Simulation summary

According to r2SCAN meta-GGA, a stack of amorphous HfO2 between TiN(001) electrodes with 5.2 more O per nm² (interface 1) (remark: one small model of the interface) has a N(N–Hf)/A across the electrode/oxide interface of 1.7 per nm², a mean N–Hf bond distance between electrode and oxide of 2.78 Å, a N(Ti–O)/A across the electrode/oxide interface of 11.2 per nm² and a mean Ti–O bond distance between electrode and oxide of 1.83 Å.